Calculations on C at the Σ5 (210)[001] symmetric tilt grain boundary in fcc Ir (1.21 solute atoms per nm²) with RPBE (remark: the same calculation in r2SCAN missed its lab check) yield a most negative segregation energy among the sites, from the most stable site in bulk Ir (negative = attractive) of -1.52 eV.